We ran r2SCAN+rVV10 on monoclinic Na3PuCl8 in P2, #3 and found that its heat of formation is -1.89 eV/atom.
When the 119Sn nuclear gamma resonance (NGR) spectrum of tetragonal Ca3Sn2N2 in I4/mmm, #139 is calculated with DFT-r2SCAN, the chemical isomer shift of tin relative to SnO2 or CaSnO3 is 1.96 mm/s, the Sn quadrupole splitting is 1.42 mm/s, the principal EFG component V_zz at the Sn site is -17.2 ×10²¹ V/m² and the Sn-site field-gradient asymmetry parameter is 0.00.